rev-vdW-DF2 predicts that RhSi(102) surface [Pnma] (outer planes as cut: Rh/Rh/Si/Rh at depths of 0.0/0.5/1.1/1.4 Å, axes: 5.6 × 3.1 × 6.4 Å) (remark: not checked against measurements) has a surface formation energy (at mid-range chemical potentials) of 2.40 J m⁻², a surface formation energy (Si-poor limit) of 2.19 J m⁻² and a surface formation energy (Si-rich limit) of 2.60 J m⁻². transition-state theory with Eckart tunneling on ωB97M-V//ωB97X-D3(BJ) predicts that the gas-phase protolysis IrCp(CO)2 + CH3OH → Ir(CH3O)(CO)2 + CpH (remark: this method missed its lab check on rates) has a log10 per-collision reaction probability (HPL, 100 °C) of -22.3, a log10 per-collision reaction probability (HPL, 200 °C) of -17.5, a log10 per-collision reaction probability (HPL, 300 °C) of -14.8 and a log10 per-collision reaction probability (HPL, 400 °C) of -13.3. optB88-vdW//r²SCAN+rVV10 gives the reaction HfCl4 → HfCl3* + Cl* at a full inhibitor layer of 1,3-dimethylimidazol-2-ylidene (bound by IMe → C5H7N2* + ½ H2; 3.4 per nm²) on bare W(110) (1.48 nm² cell) (remark: not checked against measurements; the inhibitors move aside, over an unknown barrier) a reaction energy to the adsorbed products, relative to the separated reactants of -0.30 eV. HSE06 + Boltzmann transport with a constant relaxation time predicts that AgMo₆S₈ [R3̄] (crystal structure from r2SCAN) (remark: the same calculation in r2SCAN missed its lab check on Hall coefficients for a constant mean free path) has an ordinary Hall effect (OHE) coefficient in a weak a-axis magnetic field at 295 K (negative for electrons) of -3.58 ×10⁻¹⁰ m³/C, a low-field ordinary Hall coeff. (295 K, B ∥ c, n-type negative) of -1.36 ×10⁻¹⁰ m³/C and an orientationally averaged weak-field ordinary Hall coefficient at 295 K of -2.84 ×10⁻¹⁰ m³/C. DD-RSH-CAM predicts that Si at the Zn position (Si_Zn) in inverse spinel O₄SnZn₂ [P4₁22] (4c Wyckoff site, 4 O neighbors, mean distance 1.99 Å) (remark: a further charge may be stable) has a highest stable defect charge state of 2 e and a lowest thermodynamically stable charge state of 0.00 e. r²SCAN with semicore states gives a Zn atom (bonded to 3 O at 1.84 to 1.90 Å) in InGaZnO₄ (amorphous, low density, 5.24 g/cm³) (quenched structure 4, no defects) (remark: such values missed their lab check; a learned potential made the glass) a QCC C_Q for Zn-67 of 56.1 MHz. rev-vdW-DF2//r²SCAN+rVV10 gives the reaction AlBr* + F* + HBr(g) → AlBr2* + HF(g) at a top Al atom (originally bonded to 2 O and 2 F) on amorphous Al2O3 with 7.2 F per nm² (1.11 nm² cell) (remark: not checked against measurements; a state may be metastable; one patch of a glass that a learned potential made; the surface is metastable, as it has a lower form) a ligand uptake energy (negative = exothermic) of 0.34 eV. DFT (PBEsol) predicts that Ir_2 adsorbed on Si(100)-(2×1) with every dimer terminated as OH–Si–Si–H and all OH ends on the same side of the row (best structure found, including reacted configurations) (remark: the same calculation in r2SCAN+rVV10 missed its lab check; an atom lies within the surface; it reacts with the surface, and a lower structure may well be missing) has an energy per atom to break the cluster up completely into isolated adatoms on the surface of 0.14 eV, an E_form per atom (vs. bulk metal) of 0.96 eV and a per-atom atomisation energy of the adsorbed cluster into gas-phase atoms, leaving the clean slab of 7.41 eV. transition-state theory on rev-vdW-DF2//r²SCAN+rVV10 (no better than guessing on published processes) predicts that the initial uptake of SiH2I2 with no inhibitor on TiN(100) (bare) vs. a-Si₃N₄ (NH₂: 4.3 nm⁻², NH: 4.3 nm⁻²) (precursor partial pressure 10 Pa) (remark: this method missed its lab check on sticking probabilities; first steps on ideal surfaces, not a film's selectivity; one patch of a glass that a learned potential made; the limits are for a further step that takes 1 s or no time; the slab has a lower form; this approach missed its lab check on selectivity; uptake on TiN(100) may be too high) has a lower limit of log10 of the uptake rate on TiN(100) over that on Si₃N₄ at 400 °C of 1.2, a lower limit of log10 of the uptake rate on TiN(100) over that on Si₃N₄ at 550 °C of -1.0, an upper bound on log10(r_TiN(100)/r_Si₃N₄) at 400 °C of 3.1 and an upper bound on log10(r_TiN(100)/r_Si₃N₄) at 550 °C of 3.5. r²SCAN-D4/SMD//B3LYP-D4 predicts that HF-induced splitting of SiH(OH)₂-GeH₃ (SiGe model cluster) at its Si–Ge bond under aqueous conditions (3 extra explicit H2O, [etchant] = 1 M, associative pathway) (remark: this method missed its lab check; the change with temperature is unreliable; ωB97M-V's barriers for Ge and SiGe are far above those from measured etch rates) has a log10(k_Eyring/s⁻¹) per bond at 80 °C with 1 mol/L etchant of 4.3. transition-state theory on optB88-vdW//r²SCAN+rVV10 gives the reaction HCOOH → O2CH* + H* (by O-H scission) on amorphous HfO₂ with 6.7 OH/nm² (1.19 nm² periodic slab, gas held at 10 Pa) (remark: r2SCAN+rVV10 missed its lab check on sticking probabilities; one patch of a glass that a learned potential made; the saddle may be that of another motion; with estimated vibrations) a base-10 logarithm of the unimolecular rate constant from the adsorbed state in s⁻¹ at 250 °C of 9.3. r²SCAN+rVV10 predicts that a single adsorbed Cu atom on Cu(111) surface-alloyed with Bi to 25% of the top layer (remark: this method missed its lab check on metal adatoms; the added element's arrangement is assumed) has an adsorption energy relative to the free atom (negative = bound) of -2.964 eV. PBEsol + spin-orbit coupling + Landauer transport gives Mg at the symmetric Σ11 (113)[11̄0] tilt GB in face-centered cubic Ir (occupying Ir lattice sites, 2.72 solutes per nm²) (remark: the same calculation in r2SCAN missed its lab check on pure metals' clean boundaries; may not be converged) an increase in resistance-area product over the clean boundary of 0.295 fΩ m², a resistance–area product (RA) of 0.623 fΩ m², a ⟨R⟩, average electron reflection probability of 54.7 % and an areal Landauer conductance of 0.8777 ×10¹⁵ S/m². DLPNO-CCSD(T)/CBS//B3LYP-D4 plus ωB97M-V/SMD solvation gives the formation of H₂O and GeHF(GeH₃)₂ from HF and GeH(OH)(GeH₃)₂ in aqueous solution (non-ionized species at 1 mol·L⁻¹ in pure water, solvent not modeled explicitly) (remark: checked against only a few measurements; the continuum hydrates HF too weakly) a G(products) − G(reactants) at 25 °C of -28.6 kJ/mol. DFT (r2SCAN) predicts that interstitial H near the Si₃N₄/GaN interfaces on both polar faces (N-face GaN(0001̄)/a-Si₃N₄ interface 2, 0.9 Å inside the Si₃N₄, first shell of 1 N for defect charge +1 and 1 Si for -1) (remark: one site in one model; a metastable level in HSE06; the same calculation in HSE06 missed its lab check) has a trap energy ET − EV for the 0/-1 transition, with respect to the GaN valence band of 0.78 eV. DFT (PBEsol) predicts that the band of the O-C stretch of CH3 bonded to O (mixed with the skeletal bend at Si bonded to C and three O; 2 modes per cell) at the reacting site after the step O-H* + SiPh(OMe)3 → O-SiPh(OMe)2* + MeOH on α-cristobalite SiO2(101) with 4.9 single silanols per nm² (1.6 nm² cell) (remark: the product may have lower forms) has a bond length averaged over the stretching bonds of 1.433 Å.